First-principles data

When Sr2Fe4CP3 [Amm2] is calculated with r²SCAN, the net spin moment is 0.00 μB per atom. When AsF3Mn2Sr [I-4m2] is calculated with r²SCAN (remark: the magnetic order is undecided), the net spin moment is 0.71 μB per atom. When IIrSe [P6_3mc] is calculated with r2SCAN+rVV10, the net spin moment is 0.00 μB per atom. We ran the RPA on formation and cohesion (on PBEsol's orbitals) on B2C2Mg [Pnnm] and found that its cohesive energy in the random-phase approximation is 5.49 eV/atom and its random-phase-approximation (RPA) formation energy is -0.24 eV/atom. When Sr4Bi2O [I4/mmm] is calculated with r²SCAN, the shear modulus of elasticity is 28.6 GPa and the elastic modulus (E) is 70 GPa. We ran HSE06 on AlF3 [P6_322] and found that its calculated E_g is 10.41 eV. Experimentally, AlF3 (R-3c) has a band gap of 11.0 eV (approximate value). We ran r²SCAN on Cl3CuRb [P4/mbm] and found that its largest site-resolved magnetic moment is 0.43 μB, its spontaneous magnetization is 0.00 T and its energy gain of the FM state over the most stable alternative spin configuration is -49 meV per magnetic atom. When AsNp2Te [P4/mmm] is calculated with PBE, the calculated E_g is 0.00 eV. When CHgNb2Te2 [P-3m1] is calculated with r²SCAN, the formation energy is -0.48 eV/atom. We ran HSE06+D3 on Br6MgSr2 [P-31m] and found that its calculated E_g is 5.23 eV. We ran r²SCAN on CaHF [P4/nmm] and found that its cell volume per atom is 13.4 Å^3/atom. When NbO4Tl [P2/c] is calculated with r2SCAN+rVV10, the calculated direct gap E_g^dir is 2.79 eV.